{"formula": "thermal ALD of TiN on N/Ti-terminated TiN(100) from Ti(CH3)2Cp2, then NH3, then H2", "case": "doses: 10 Pa for 2 s then 100 Pa for 10 s then 100 Pa for 10 s, with 5 s purges", "xc": "a mean-field microkinetic model on rev-vdW-DF2 (worse than guessing on published processes)", "remark": "this model missed its lab check; the model lacks some of a nitride's states, so a lack of growth may be false; the model has no sink for the precursor's carbon, so any that stays limits growth; the precursor may go on decomposing, so the real window may end far lower; the film may be impure", "minimum ALD-window substrate temperature (50–400 °C scanned) [°C]": 375}
{"formula": "thermal ALD of RhSi on Si-terminated MnP-type RhSi(011) (axes b < a < c) from [RhCl(CO)2]2, then SiHCl3, then H2", "case": "doses: 10 Pa for 2 s then 100 Pa for 10 s then 100 Pa for 10 s, with 5 s purges", "xc": "a mean-field microkinetic model on r²SCAN+rVV10//rev-vdW-DF2 (worse than guessing on published processes)", "remark": "this model missed its lab check; growth from the precursor alone may be false; the model has no sink for the precursor's carbon, so any that stays limits growth; saturation is unsure, as dense layers rebuild the surface; near this end, the deposit may be partly another silicide or the metal", "minimum ALD-window substrate temperature (50–400 °C scanned) [°C]": 125}
{"formula": "thermal Ir ALD on Ir(100) (Ir(acac)3 + O3)", "case": "doses: 10 Pa for 2 s then 100 Pa for 10 s, with 5 s purges, acac: acetylacetonate", "xc": "a mean-field microkinetic model on r²SCAN+rVV10//rev-vdW-DF2 (worse than guessing on published processes)", "remark": "this model missed its lab check; the model has no sink for the precursor's carbon, so any that stays limits growth; saturation is unsure, as dense layers rebuild the surface", "minimum ALD-window substrate temperature (50–400 °C scanned) [°C]": 125}
{"formula": "thermal ALD of TiSi2 on Si/Ti-terminated C54-TiSi2(131) (axes a < b < c) from Ti(CH3)Cl3, then SiH4, then H2", "case": "doses: 10 Pa for 2 s then 100 Pa for 10 s then 100 Pa for 10 s, with 5 s purges", "xc": "a mean-field microkinetic model on optB88-vdW//rev-vdW-DF2 (worse than guessing on published processes)", "remark": "this model missed its lab check; growth from the precursor alone may be false; the model has no sink for the precursor's carbon, so any that stays limits growth; some by-products' volatility is assumed; saturation is unsure, as dense layers rebuild the surface; near this end, the outcome rests on a by-product's vapour pressure, which is very unsure", "minimum ALD-window substrate temperature (50–400 °C scanned) [°C]": 250}